First-principles data

formula & space group & system & functional & remark & result \\
\hline
amorphous oxide with a metal composition of In:Ga:Zn = 2:1:3 & - & In atom (neighbours O at 2.13, 2.16, 2.19, 2.25 and 2.27 Å; H at 1.92 Å; nearest metal Zn at 3.20 Å; 1.92 Å from the defect) at an O vacancy holding two H (charge +2; as one H on metal and a hydroxyl; the missing O was bonded to 3 In and 1 Zn; nearest metals In at 2.1 Å, In at 2.1 Å, Zn at 2.5 Å, In at 2.6 Å and Zn at 3.2 Å) & HSE06 ΔSCF on r²SCAN geometries & not checked against measurements; a learned potential made the glass; without the cell's charged background, about 0.2 eV higher per unit of positive charge & E_B(In 3d) − ⟨E_B(In 3d, defect-free film)⟩ 0.37 eV \\
MFM capacitor at V = 0 (film: Pca21 ZrO₂ (001), both electrodes: Mo (110)) & - & 10 cation planes thick, bcc Mo strained to fit the film, abrupt single-domain model, polarization counted from cubic fluorite & RPBE on r²SCAN+rVV10 geometries & the same calculation in HSE06 missed its lab check & n-type SBH (polarization away from the interface) 1.25 eV; E_C − E_F at the interface that the polarisation points towards 1.23 eV; hole Schottky barrier height with polarization pointing away from the interface 2.69 eV; hole barrier Φ_h at the interface with positive bound polarization charge 2.71 eV \\
complexation of aqueous [As(C₂H₄NO₂)(OH)₂] by C₂H₅NO₂ to form [As(C₂H₄NO₂)₂(OH)] with loss of H₂O & - & ligand, in any protonation state: glycinate & r²SCAN-D4/SMD//B3LYP-D4 with no outer waters & not checked against measurements, and ωB97M-V/SMD's mean absolute error on binding constants is 9.3 log units & log K_eq at 25 °C -3.5 \\
ScI* on ScSi(010) (Sc/Si termination, cell with c < a < b) & - & - & rev-vdW-DF2 & - & sum of net atomic Bader charges over the adsorbate -0.08 e; adsorbate-induced work function change, one adsorbate per 1.16 nm² 0.49 eV; maximum harmonic vibrational wavenumber of the adsorbate 216 cm-1 \\
gas-phase silylation reaction MoOF₄ + Si₂Cl₆ → MoO(SiCl₃)F₃ + SiCl₃F & - & - & PBE0-D3(BJ)//ωB97X-D3(BJ) & not checked against measurements & enthalpy barrier at 298 K with respect to the free reactants on the singlet potential energy surface 146.4 kJ/mol \\
intermediate that forms as H₃PO₄ cleaves the Ge–O bond of an aqueous Ge(OH)₃-OGe(OH)₃ cluster representing GeO₂ & - & no further explicit waters, etchant at 1 mol/L, associative path; at this point: adduct & B3LYP-D4/C-PCM & - & Ge–O(leaving group) distance 2.114 Å \\
reaction Co(tmeda)Cl2* → Co(CH3N(CH2)CH2CH2N(CH3)CH3)Cl2* + H* on Si-terminated CoSi2(111) precovered with 6.1 Co per nm² & - & 1.49 nm² cell, tmeda: tetramethylethylenediamine & rev-vdW-DF2 & this method missed its lab check on clean surfaces' barriers; the barrier may be too high, as the path starts above the reactants' lowest state & TS energy vs. gas-phase reactant -1.73 eV \\
the aqueous cleavage of the Si-Sb bond of Si(OH)3-SbH2 (a cluster model of antimony-doped silicon) by HF & - & 3 further explicit waters, etchant at 1 mol/L, associative path & ωB97M-V/SMD//B3LYP-D4 & this method missed its lab check & reactant complex (RC) electronic energy relative to infinitely separated reactants -30.6 kJ/mol; ΔE_el(separated reactants → TS1, Si–F formation + 2 H transfers) -6.5 kJ/mol; electronic energy of adduct IM1 with respect to the separated reactants -32.7 kJ/mol; ΔE_elec of the Si–Sb bond-breaking transition state TS2 vs. separated reactants -23.1 kJ/mol; electronic energy of IM2 (bond cleaved, new group attached to the centre) with respect to the isolated reactants -40.1 kJ/mol; electronic energy of the third transition state (hydrogen transfer) with respect to the separated reactants -36.0 kJ/mol \\
O vacancy with added 2 F near the interface of nitrided SiO2 on the polar faces of 4H-SiC & - & 0.6 Å into the amorphous SiO2 from interface 2, the C face, (000-1), of 4H-SiC against nitrided SiO2 & r2SCAN & one site in one model; shallow levels aren't counted; its rebonding leaves an atom further out short of a bond; its depth differs with its charge & thermodynamically stable charge state with the Fermi level at the 4H-SiC CBM -2 e \\
tetragonal P42/nmc HfO₂ with Al substituting 3.12% of the cation sites and H substituting 1.56% of the anion sites & - & stress-free, one quasi-random Hf31AlO63H cell & r2SCAN & not checked against measurements; the tetragonal cell is distorted, and is tetragonal only on average & smallest pseudocubic lattice constant 5.053 Å; intermediate pseudo-cubic cell parameter 5.077 Å; longest edge of the pseudocubic cell 5.219 Å \\
GaAlSb2 & P-4m2 & Cl on Sb's site, an ordered alloy & r²SCAN+rVV10 & - & shortest Cl–Al bond length, q = 0 2.36 Å; Cl dopant offset from the lattice site at q = 0 1.17 Å; shortest Cl–Al bond length, q = -1 2.35 Å; Cl dopant offset from the lattice site at q = -1 1.27 Å \\
Ti-doped Zn₂SnO₄ (P₄₁₂₂), 6.25% Ti_Zn, 1.5×10²¹ cm⁻³ & - & periodic array of neutral dopants, site beside 6 O, at the undoped r2SCAN lattice, site symmetry 2, no spin-orbit coupling & r2SCAN & not checked against measurements & Fermi energy above the conduction band edge for jellium doping of the pure host to the same electron density 1.388 eV \\
reactant complex of the gas-phase reaction Mo(cyclo[CH2CHCHCHCHCHCH])(CO)2 + Si(OH)(OSiH3)3 → MoH(OSi(OSiH3)3)(cyclo[CH2CHCHCHCHCHCH])(CO)2 & - & singlet; second reactant: a molecular model of a lone silanol; surface modeled: silica & ωB97X-D3(BJ) & - & r(H–O) of the scissile bond 0.96 Å; Mayer bond index of the H-O bond that the reaction cleaves 0.92; Mo-H bond distance (bond that forms during the reaction) 4.74 Å; Mayer bond order (MBO) of the Mo–H bond created during the reaction 0.00; Mo-O bond distance (bond that forms during the reaction) 5.11 Å; Mayer bond order (MBO) of the Mo–O bond created during the reaction 0.00 \\
amorphous oxide with a metal composition of In:Ga:Zn = 1:2:1 & - & O atom (of a hydroxyl; neighbours Ga at 1.95 Å (which has 5 O), Zn at 1.97 Å (4 O); H at 0.990 Å; 0.99 Å from the defect) at interstitial H (charge +1; as a hydroxyl; nearest metals Zn at 2.2 Å, Zn at 2.6 Å, Ga at 2.7 Å, Ga at 2.8 Å and In at 2.9 Å) & r²SCAN ΔSCF & a learned potential made the glass; without the cell's charged background, about 0.2 eV higher per unit of positive charge & E_B(O 1s) − ⟨E_B(O 1s, defect-free film)⟩ 1.10 eV \\
second intermediate in the aqueous cleavage of the Si-Si bond of Si(OH)3-Si(SiH3)2GeH3 (a cluster model of SiGe) by water & - & 3 further explicit waters, in pure water, associative path; at this point: with the bond broken and a new group on the center & ωB97M-V/SMD//B3LYP-D4 & - & IAO partial charge of the central Si 1.96 e; IAO partial charge of the leaving silicon atom -0.46 e \\
parallel bilayer of CdI₂-type ZnCl₂ on HfS₂ in AbC AbC stacking & - & sites lettered from the bottom, anions in capitals, strained to a common lattice & LDA & not checked against measurements & E_v vs. top-surface vacuum level -6.193 eV; conduction band edge with respect to the vacuum level above the slab -5.391 eV \\